Computed values

Q: What does r2SCAN+rVV10 give for C4H10Cl2N6O4Zn (P21/c)?
A: The m_h at 6° to the (100) plane normal is 2.7 m_e, the valence-band hole effective mass at an angle of 6° to c is 3.7 m_e and the b-axis hole effective mass is 10 m_e.

Task: estimate the r2SCAN+U result for Zn2Ni3O8 (C2/m).
Answer: b-axis hole effective mass 1.5 m_e, effective hole mass m_h along the reciprocal axis a* 3.3 m_e and m*_h,∥c 24 m_e

Task: estimate the DFT (r2SCAN) result for CaCu6O8 (Fm-3m).
Answer: bulk modulus B 141 GPa

Q: What does DFT (r2SCAN) give for K4Pb3O8 (R-3m)?
A: The electron band mass is 0.41 m_e.

Q: What does DFT (r2SCAN) give for Na2YBiS4 (P2/m)?
A: The V/N is 23.3 A^3/atom.

Task: estimate the DFT (r2SCAN) result for Au4Al (Cmmm).
Answer: Au–Al nearest-neighbor distance 2.58 Å

Q: What does DFT (r2SCAN) give for Ta2Co2Rh (P4/mbm)?
A: The formation energy from the elements is -0.25 eV atom⁻¹.

Task: estimate the r2SCAN+SOC result for Cs3H2I3 (P-1).
Answer: bandgap (r2SCAN, SOC included) 4.27 eV

Task: estimate the r2SCAN+rVV10 result for C14H15BrN2O4 (P21).
Answer: formation energy relative to the convex hull 253 meV atom⁻¹, cohesive energy of the solid 4.84 eV atom⁻¹ and calculated density 1.64 g/cm³

Task: estimate the r2SCAN+rVV10 result for Ba3AlP3 (P21/c).
Answer: b-axis hole effective mass 2.0 m_e, m* of holes at 14° from the normal to (001) 2.9 m_e and valence-band hole effective mass at an angle of 14° to a 3.7 m_e

Q: What does DFT (r2SCAN) give for Hf3PdAu2Al3 (P-62m)?
A: The electric field gradient V_zz at Hf is -15.5 ×10²¹ V/m², the hafnium electric field gradient (EFG) asymmetry parameter is 0.83, the unsigned quadrupole coupling constant (QCC) of Hf is 1261 MHz, the Hf NQR frequency ν_NQR (highest line) is 250 MHz, the electric field gradient V_zz at Pd is -4.17 ×10²¹ V/m² and the palladium electric field gradient (EFG) asymmetry parameter is 0.00.

Q: What does DFT (r2SCAN) give for Sc5PS5 (C2/m)?
A: The λ_dip (reflectance) is 690 nm and the reflectivity at the dip is 8 %.

Q: What does DFT (r2SCAN) give for Mg2Ir2P (P4/mbm)?
A: The imaginary part of the interband dielectric function at 0.5 eV is 66, the imaginary part of the interband dielectric function at 0.75 eV is 25, the imaginary part of the interband dielectric function at 1 eV is 16, the imaginary part of the interband dielectric function at 1.25 eV is 13, the imaginary part of the interband dielectric function at 1.5 eV is 9.2 and the imaginary part of the interband dielectric function at 2 eV is 8.6.

Q: What does r2SCAN+rVV10 give for C14H10Cl4Fe2N8 (P21/c)?
A: The in-plane electron effective mass is 16 m_e, the conduction-band density-of-states effective mass is 10 m_e, the CB effective density of states at 300 K is 8.5e+20 cm^-3, the energy difference from the first conduction band to the next with the same spin is 0.00 eV, the effective mass of holes is 25 m_e and the in-plane effective mass of holes is 17 m_e.

Task: estimate the r2SCAN+rVV10 result for KTlNpCl6 (P-31c).
Answer: basal-plane hole effective mass 12 m_e and m*_h,∥c 7.9 m_e

Q: What does DFT (r2SCAN) give for BaCaGa2Si2 (P63/mmc)?
A: The 11 component of the elastic stiffness tensor in Voigt notation is 135 GPa, the 12 component of the elastic stiffness tensor in Voigt notation is 35.2 GPa, the 13 component of the elastic stiffness tensor in Voigt notation is 29.3 GPa, the 33 component of the elastic stiffness tensor in Voigt notation is 76.9 GPa and the 44 component of the elastic stiffness tensor in Voigt notation is 43.4 GPa.

Q: What does hybrid DFT (HSE06) give for CsK2Sn2Cl7 (Imm2)?
A: The theoretical E_g^dir is 2.84 eV, the theoretical band gap in the presence of spin-orbit coupling is 2.73 eV and the theoretical direct band gap with SOC is 2.73 eV.

Q: What does DFT (r2SCAN) give for Sc2HfSi2 (P4/mbm)?
A: The λ_dip (reflectance) is 710 nm and the reflectivity at the dip is 41 %.

Q: What does DFT (r2SCAN) give for LaRu4B4 (P42/n)?
A: The L* value is 77, the a* value is 1, the CIELAB yellow-blue coordinate b* is 0.00 and the chroma C* is 1.

Q: What does DFT (r2SCAN) give for CsNaHgF6 (P312)?
A: The mean Bader charge on cesium atoms is 0.96 e, the mean Bader charge on sodium atoms is 0.91 e, the mean Bader charge on mercury atoms is 1.80 e and the mean Bader charge on fluorine atoms is -0.61 e.

Task: estimate the r2SCAN+rVV10 result for K3LiPa2Se6 (C2/m).
Answer: highest spin moment in any atom-centred sphere 0.98 Bohr magnetons

Q: What does r2SCAN+rVV10 give for Y4SbPSe2 (P2/m)?
A: The mean ε2 over 800–2500 nm (interband only, no Drude term) is 5.4.

Task: estimate the DFT (r2SCAN) result for FeTi6N4 (Cmcm).
Answer: L* value 78, a* value 1, CIELAB yellow-blue coordinate b* 2 and chroma C* 3

Task: estimate the r2SCAN+rVV10 result for La6P3Se2S (C2/m).
Answer: electric field gradient V_zz at Se -1.02 ×10²¹ V/m², selenium electric field gradient (EFG) asymmetry parameter 0.29, electric field gradient V_zz at S -0.35 ×10²¹ V/m², sulfur electric field gradient (EFG) asymmetry parameter 0.62, unsigned quadrupole coupling constant (QCC) of S 0.592 MHz and S NQR frequency ν_NQR (highest line) 0.314 MHz

Q: What does r2SCAN+rVV10 give for Cd3ZnSe4 (P-43m)?
A: The G is 17.2 GPa, the Young's modulus E is 46.8 GPa, the Poisson's ratio ν is 0.36, the calculated density is 5.57 g/cm³, the bulk modulus (K) is 57.1 GPa and the universal elastic anisotropy index is 1.1.

Q: What does DFT (r2SCAN) give for PdPtZn3Sn2 (P63/mmc)?
A: The resistivity–mean free path product along the worst axis is 21.8 ×10⁻¹⁶ Ω m².

Task: estimate the DFT (r2SCAN) result for τ2-Cr3Al9Si.
Answer: Cr–Al nearest-neighbor distance 2.45 Å, Cr–Si nearest-neighbor distance 2.47 Å and Al–Si nearest-neighbor distance 2.67 Å

Q: What does DFT (r2SCAN) give for Ta2WGa2 (P4/mbm)?
A: The 11 component of the elastic stiffness tensor in Voigt notation is 319 GPa, the 12 component of the elastic stiffness tensor in Voigt notation is 200 GPa, the 13 component of the elastic stiffness tensor in Voigt notation is 149 GPa, the 33 component of the elastic stiffness tensor in Voigt notation is 315 GPa, the 44 component of the elastic stiffness tensor in Voigt notation is 162 GPa and the 66 component of the elastic stiffness tensor in Voigt notation is 122 GPa.

Task: estimate the r2SCAN+rVV10 result for C16H8S3 (Pmn21).
Answer: electron band mass 7.20 m_e

Q: What does r2SCAN+U+rVV10 give for CaMnSn2Br8 (P2/m)?
A: The electron band mass is 1.10 m_e.

Q: What does DFT (r2SCAN) give for CsRbZnSn (P21/m)?
A: The Cs 5p orbital occupancy per atom is 6.0, the occupied Cs 5p band center relative to the valence band maximum is -10.27 eV, the Rb 4p orbital occupancy per atom is 6.0, the occupied Rb 4p band center relative to the valence band maximum is -12.63 eV, the Zn 3d orbital occupancy per atom is 10 and the occupied Zn 3d band center relative to the valence band maximum is -7.13 eV.

Q: What does DFT (r2SCAN) give for VPdPt (Imm2)?
A: The unsigned on-site spin magnetic moment (V, w/ SOC) is 1.30 Bohr magnetons.